Computed values

HSE06 on r²SCAN geometries gives diffusion of interstitial Mo in tantalum(III) nitride (space group P-62m) (remark: not checked against measurements; a lower path may be missing; a hybrid on so coarse a k-mesh is unreliable in a metal) a migration barrier (within the (001) plane) of 2.21 eV.